First-principles data

We ran PBEsol on Rb₃Al₂GaBi₃H₃ (#146) (+2% strain applied along the [11̄00] axis) and found that its min. optical phonon freq. at Γ (imag. as negative) is 45.79 cm^-1.
We ran r2SCAN on Sn₄Se₇S (#160) (remark: doubtful) and found that its harmonic average of the effective mass of holes over crystal directions is 0.680 m_0.
When Cu2ZrS3 (C2/m) is calculated with PET-OMAD-S (machine-learned potential), the incompressibility is 55 GPa.
We ran GW (G0W0@PBEsol) on beryllium copper aluminum sulfide (Be₂CuAlS₄) (#121) and found that its calculated bandgap is 3.34 eV.
We ran PBEsol on Cd₂HgS₂Se (#44) (remark: without LO-TO splitting) and found that its highest phonon wavenumber at q = 0 (without LO–TO splitting) is 280 cm^-1.
When MnPd₅ intermetallic (#189) is calculated with r2SCAN (remark: not the ground state), the C13 is 119.8 GPa, the C33 is 264.9 GPa, the C44 is 45.16 GPa, the largest single-site spin moment (m_max) is 4.311 μB, the ν_H is 0.360 and the isotropic aggregate V_P is 4.674 km s⁻¹.
We ran PBEsol on Ag₂MgSnS₃Se (#8) and found that its shear modulus (VRH average) is 14.44 GPa, its aggregate Young's modulus Y (VRH) is 39.98 GPa, its ν_H is 0.385, its isotropic aggregate V_P is 4.087 km s⁻¹ and its transverse sound velocity v_t of the polycrystalline aggregate is 1.770 km s⁻¹.
We ran r²SCAN+D3(BJ) on Hg₃Zn₃SeS₃Te₂ (#8) and found that its harmonic average of the effective mass of holes over crystal directions is 0.157 m_0 and its mixing enthalpy with respect to Cm Hg₃Zn₃Se₄Te₂ and Cm Hg₃Zn₃S₄Te₂ is -0.238 meV per atom.